r2SCAN ΔSCF on r2SCAN+rVV10 geometries gives a surface Ru atom (bonded to 9 Ru, and to O of the adsorbate; 1.2 Å below the adsorbate-free surface's top heavy atom) beside intact adsorbed EtOH on (2×2)-O/Ru(0001) (0.25 ML, hcp hollow) (coverage 0.99 per nm²) a Ru 3d5/2 core-level binding energy (CLBE, Fermi-level reference, aligned to one measured peak) of 279.71 eV, a Ru 3d5/2 chemical shift referenced to the substrate's own Ru 3d5/2 line of -0.29 eV, a Ru 3d5/2 initial-state shift vs. the substrate line of -0.25 eV and a relaxation contribution to the Ru 3d5/2 chemical shift with respect to the substrate peak of -0.04 eV. PBEsol ΔSCF on r2SCAN+rVV10 geometries predicts that a surface Ru atom (bonded to 6 Al and 4 Ru, and to N of the adsorbate; 0.2 Å above the adsorbate-free surface's top heavy atom) beside intact adsorbed N2O on bare RuAl (110) substrate (coverage 1.00 per nm²) (remark: its lab check passed, but had no case like this; its calibration, in a metal, may not carry over; at best metastable, as a reacted form is lower) has a Ru 3d5/2 core-level binding energy (CLBE, Fermi-level reference, aligned to one measured peak) of 279.40 eV.